DFT results

At the HSE06 on r2SCAN geometries level, an O atom (bonded to 1 In, 1 Ga and 1 Zn at 1.92 to 2.08 Å) in a-InGaZnO4 model prepared by cooling at 270 K/ps (defect-free, quenched sample 2) (remark: such values missed their lab check; a learned potential made the glass) shows a quadrupole coupling C_Q of ¹⁷O of -4.57 MHz.